Calculations on neutral F in an interstitial position in 2H-AlP (36-atom supercell, P-rich conditions) with DFT-LDA yield a formation energy of -2.37 eV.

Calculations on a neutral Ga-on-B antisite (site 2 of 2) in AlGaB2P4 (P3m1) (32-atom cell, from the pure elements) with RPBE (remark: doubtful: it includes the strain energy of another functional's geometry) yield a formation energy of 0.16 eV.